compound	case	theory	remark	IR intensity per cell with the field normal to the surface [km/mol]
(101) surface of α-cristobalite SiO$_{2}$ with 4.9 Q³ silanols/nm²	band of the O-H stretch of weakly hydrogen-bonded OH bonded to Si (one mode per cell) at the reacting site before the step Ge-O-H* + Hf(NMe2)4 → Ge-O-Hf(NMe2)3* + HNMe2 (earlier: GeCl4 binds at O-H and loses Cl as HCl, then H2O replaces the grafted group's Cl with OH, releasing HCl (three times)), simulation cell of 1.6 nm²	GGA-PBEsol	not checked against measurements	2.5